DFT results

ZrNBr (space group R-3m), (0001) surface, ending in Br over Zr, from the bulk band edges / HSE06 / electron affinity 4.39 eV
perovskite YGaO3 (space group Pnma), (001) surface, ending in O over 2 O and Y, from the bulk band edges / HSE06 / electron affinity 1.09 eV
BeP2(101) surface (space group #92), BeP termination above P, from the bulk band edges / HSE06 / electron affinity 3.99 eV
CuGa2AsSe2(001) surface (space group #119), a half-occupied layer of Cu termination above Se, from the bulk band edges / HSE06 / electron affinity 4.29 eV
CaGeSiO5(110) surface (space group #15), O termination above Ca, from the bulk band edges / HSE06 / electron affinity 3.10 eV
Ba2Gd2O5(100) surface (space group #99), Ba2O2 termination above Gd2O3, from the bulk band edges / r2SCAN / electron affinity 0.84 eV
black ZnP2(001) surface, ZnP termination above ZnP and P, from the bulk band edges / r2SCAN / electron affinity 3.86 eV
chalcopyrite ZnSiN2(101) surface, a half-occupied layer of N termination above Zn, from the bulk band edges / HSE06 / electron affinity 2.18 eV
rhombohedral AgBiSe2(10-14) surface, AgBiSe2 termination above AgBiSe2, from the bulk band edges / HSE06 / electron affinity 3.99 eV
KSn2Cl5(001) surface (space group #140), a half-occupied layer of K termination above 2 Cl, from the bulk band edges / r²SCAN+rVV10 / electron affinity 2.20 eV
MgHg2Se3(010) surface (space group #44), HgSe termination above MgSe, from the bulk band edges / r²SCAN+rVV10 / electron affinity 5.58 eV
MgGa2SnN4 (space group I-42m), (110) surface, ending in Ga2N2 over MgSnN2, from the bulk band edges / HSE06 / electron affinity 4.45 eV
K3GeO3(NH2) (space group #2), (011) surface plane, H termination above K, from the bulk band edges / HSE06 / electron affinity -0.44 eV
C11H10Cl2CuIN2S2(010) surface (space group #2), HCl termination above H, from the bulk band edges / HSE06 / electron affinity 2.78 eV
SbSiTe3(0001) surface (space group #148), 3 Te termination above Si, from the bulk band edges / r²SCAN+rVV10 / electron affinity 4.01 eV
double perovskite Ba2ScNbO6(100) surface (space group #225), Ba2O2 termination above ScNbO4, from the bulk band edges / r2SCAN / electron affinity 0.63 eV
ZnVO3(01-2) surface (space group #2), 2 O termination above ZnV, 2 O and VO2, from the bulk band edges / r2SCAN / electron affinity 4.84 eV
NiScON (space group P4/mmm), (110) surface, ending in NiScON over NiScON, from the bulk band edges / r2SCAN / electron affinity 3.09 eV
Ba2NdBiO6 (space group C2/m), (100) surface, ending in O over 2 Ba, from the bulk band edges / HSE06 (remark: 4f levels left out) / electron affinity 1.66 eV
CsSO3F(100) surface (space group #14), F termination above O, from the bulk band edges / r2SCAN / electron affinity 0.97 eV
high-BaSi2O5(001) surface, a half-occupied layer of Ba termination above O, from the bulk band edges / HSE06 / electron affinity -0.58 eV
C24H28B2CaN16O2(1-11) surface (space group #2), H (out of CH2) termination above CN (out of C2H2N), H, C2H2N, CH2 (out of C2H2N), H, C2N, H, CH (out of CH2) and HO, from the bulk band edges / HSE06 / electron affinity 1.59 eV
C10H9AgF3N3O3S(1-12) surface (space group #2), 2 F termination above H (out of 4 H), H, C (out of CONH), C (out of C4ON), CF, ON (out of CONS), a half-occupied layer of C4H6, CS (out of CONS), C, C3ON (out of C4ON), ONH (out of CONH), Ag, 3 H (out of 4 H) and 2 F, from the bulk band edges / r²SCAN+rVV10 / electron affinity 2.87 eV
KNa2FeO3(100) surface (space group #62), a half-occupied layer of Na4O2 termination above KFeO, from the bulk band edges / r²SCAN+U / electron affinity 0.15 eV
Rb2AgCl3(001) surface (space group #62), Rb termination above Cl, from the bulk band edges / HSE06 / electron affinity 1.61 eV
Zn3Mn3O8(001) surface (space group #12), a half-occupied layer of Mn termination above Zn, from the bulk band edges / HSE06 / electron affinity 2.96 eV
NaIO2F2 (space group Cmcm), (110) surface, ending in F over I, 2 O and F, from the bulk band edges / HSE06 / electron affinity 2.80 eV
DyZnPO(10-11) surface (space group #166), Zn termination above P and O, from the bulk band edges / HSE06 (remark: 4f levels left out) / electron affinity 2.11 eV
GaS(0001) surface (space group #160), S termination above Ga, from the bulk band edges / HSE06 / electron affinity 3.75 eV
AgTaO3(201) surface (space group #127), a half-occupied layer of AgO termination above O, from the bulk band edges / HSE06 / electron affinity 3.75 eV
RbIn3S5(101) surface (space group #10), a half-occupied layer of Rb termination above Rb and S, from the bulk band edges / r²SCAN+rVV10 / electron affinity 3.06 eV
α-Sr2P2O7(011) surface, Sr termination above O, from the bulk band edges / HSE06 / electron affinity -0.77 eV